formula	space group	system	theory	formation enthalpy [eV]
Ca2Ir2B	Immm, No. 71	neutral B vacancy defect (VB), B-rich	r²SCAN	2.4